DFT results

[HSE06-D3(BJ)//r2SCAN+rVV10] dried amorphous SiO2, with strained, exposed Si and 1.4 free OH per nm², AsH3 adsorbed, 1.45 nm² cell (remark: not checked against measurements; one patch of a glass that a learned potential made; the slab has a lower form): molecular adsorption energy (negative if bound) = -0.51 eV
[r2SCAN+rVV10] bare Ru(0001) surface, trichloro(cyclopentadienyl)hafnium adsorbed on a full inhibitor layer of butanethiol (bound by BuSH → C4H9S* + ½ H2; 5.7 per nm²), less one molecule per cell,, 1.57 nm² cell (remark: not checked against measurements): molecular adsorption energy (negative if bound) = -0.59 eV
[r2SCAN+rVV10] amorphous Si3N4 with 4.3 NH2 and 4.3 NH per nm², tricarbonyl(trimethylenemethane)ruthenium adsorbed on a full inhibitor layer of benzotriazole (bound by benzotriazole + NH2* → C6H4N3* + NH3; 3.4 per nm²), less one molecule per cell,, 1.16 nm² cell (remark: not checked against measurements; one patch of a glass that a learned potential made; the slab has a lower form): molecular adsorption energy (negative if bound) = -0.74 eV
[rev-vdW-DF2//r2SCAN+rVV10] amorphous Al2O3 with 7.2 OH per nm², MoO2Cl2 adsorbed on a full inhibitor layer of (diethylamino)trimethylsilane (bound by SiMe3(NEt2) + H* → SiC3H9* + C4H11N; 2.7 per nm²), 1.11 nm² cell (remark: not checked against measurements; one patch of a glass that a learned potential made; the slab has a lower form): molecular adsorption energy (negative if bound) = -0.38 eV
[rev-vdW-DF2//r2SCAN+rVV10] bare W(110) surface, tetrakis(dimethylamido)hafnium adsorbed on a full inhibitor layer of trichloro(propyl)silane (bound by Si(nPr)Cl3 → SiC3H7* + 3 Cl*; 1.3 per nm²), less one molecule per cell,, 1.48 nm² cell (remark: not checked against measurements; the inhibitors move aside, over an unknown barrier): molecular adsorption energy (negative if bound) = -3.30 eV
[rev-vdW-DF2//r2SCAN+rVV10] a-HfO2 with an OH site density of 6.7 sites/nm², 1-hexyne adsorbed, 1.19 nm² cell (remark: not checked against measurements; one patch of a glass that a learned potential made): molecular adsorption energy (negative if bound) = -0.86 eV
[HSE06-D3(BJ)//r2SCAN+rVV10] amorphous WO3 with 4.1 × 10¹⁴ OH/cm² (model of W native oxide), bis(ethylcyclopentadienyl)ruthenium adsorbed on a full inhibitor layer of butylphosphonic acid (bound by BuPO3H2 + OH* → PC4H10O3* + H2O; 1.4 per nm²), less one molecule per cell,, 1.46 nm² cell (remark: not checked against measurements; one patch of a glass that a learned potential made): molecular adsorption energy (negative if bound) = -1.49 eV
[optB88-vdW//r2SCAN+rVV10] bare Cu(111) surface, bis(cyclopentadienyl)ruthenium adsorbed on a full inhibitor layer of ethanol (bound by EtOH → C2H5O* + ½ H2; 4.7 per nm²), 1.48 nm² cell (remark: not checked against measurements; the inhibitors move aside, over an unknown barrier): molecular adsorption energy (negative if bound) = -0.71 eV